Within HISS, interstitial O near the interface of SiO₂ on Si₀.₅Ge₀.₅(001) strained to Si (8.6 Å into the Si0.5Ge0.5 from interface 1, bonded to 2 Si at charge 0) (remark: one site in one model; shallow levels aren't counted) is found to have a defect charge q stable over the whole Si₀.₅Ge₀.₅ bandgap of 0.00 e. Within HISS, a Si dangling bond (backed by one Ge, one O and one Si) with added SH near the interface of HfO2/SiO2 on Si0.5Ge0.5(001) strained to Si (0.6 Å into the Si₀.₅Ge₀.₅ from interface 1, its upper (001) face against SiO₂) (remark: one site in one model; shallow levels aren't counted; a lower structure may be missing) is found to have a defect charge q stable over the whole Si₀.₅Ge₀.₅ bandgap of 0.00 e.